Simulation summary

Formula	Symmetry	Theory	Calculated bandgap [eV]
Ag2HfSeTe2	Cmc21	DFT-HSE06	0.70
Ba2ScO3Cl	P4/nmm	DFT-HSE06	4.95